Calculated properties

formula	symmetry	case	method	calculated energy band gap [eV]	measured
tetragonal Li<sub>4</sub>GaBr<sub>5</sub> (lithium gallium bromide)	I4/m, tetragonal	-	HSE06 hybrid DFT	3.4	-
tetragonal ordered Cd<sub>0.75</sub>Hg<sub>0.25</sub>TlCl	I-42m, tetragonal	-	r2SCAN meta-GGA	0.0	-
orthorhombic Mg<sub>5</sub>ScPd<sub>3</sub>Zn<sub>3</sub> intermetallic	Imm2, orthorhombic	-	HSE06 hybrid DFT	0.0	-
rhombohedral Cs<sub>2</sub>RbMg<sub>3</sub>H<sub>9</sub> (cesium rubidium magnesium hydride)	R-3m, rhombohedral	-	HSEsol	3.8	-
hexagonal SnLu<sub>4</sub>C<sub>2</sub>Sb	P-6m2, hexagonal	-	HSEsol	0.0	-
Pt7Au	Fm-3m	-	DFT (PBEsol)	0.0	-
RbNaS	P4/nmm	-	HSE06@PBE	3.5	-
Ba2LaTaO6	C2/m	-	HSE06 hybrid DFT	5.1	-
orthorhombic CaSe<sub>3</sub> (calcium selenide)	Cmcm, orthorhombic	-	HSE06 hybrid DFT	0.7	-
LaIr2Al3	P6/mmm	-	HSEsol	0.0	-
rhombohedral ordered Ga<sub>0.75</sub>Al<sub>0.25</sub>P<sub>0.25</sub>As<sub>0.75</sub>	R3m, rhombohedral	(11-20) plane strained biaxially by -2.4%	HSE06 hybrid DFT	1.7	-
argutite (GeO<sub>2</sub>)	-	-	DFT-LDA	1.9	optical gap 5.35 eV (rutile, direct-allowed transition)
SrNb2S6	C2/m	-	r2SCAN meta-GGA	1.2	-
cubic CuPbBi intermetallic	F-43m, cubic	external pressure of 3 GPa	HISS	0.0	-
tetragonal CuGaCl<sub>4</sub> (copper gallium chloride)	I-4, tetragonal	+2% biaxial (001) strain at constant perpendicular cell length	HSE06 hybrid DFT	3.9	-
tetragonal GaSb<sub>2</sub>O<sub>4</sub>Br	P4/mmm, tetragonal	-	DFT (PBEsol)	1.1	-
tetragonal AlB<sub>3</sub>N<sub>4</sub>	P-4m2, tetragonal	-	HSE06 hybrid DFT	4.6	-
rhombohedral SrCO<sub>3</sub>	R3m, rhombohedral	+1% strain applied along the [1-100] axis	r2SCAN+D3(BJ)-ATM	5.2	-
RbK2NaBr4	P2/m	-	r2SCAN meta-GGA	4.8	-
LaAuGe	P-6m2	-	HISS+SOC	0.0	-
Co2AuSi2	P4/mbm	-	HSE06 hybrid DFT	0.0	-
rhombohedral Pd<sub>2</sub>AgB (palladium silver boride)	R3m, rhombohedral	-	HSE06 hybrid DFT	0.0	-
rhombohedral VFe<sub>4</sub>AlSi<sub>2</sub> (vanadium iron aluminum silicide)	R-3m, rhombohedral	-2.25% biaxial (10-10) strain at constant perpendicular cell length	HSE06 hybrid DFT	1.4	-
orthorhombic NbPt<sub>2</sub> intermetallic	Immm, orthorhombic	+1% strain applied along the [010] axis	HISS	0.0	-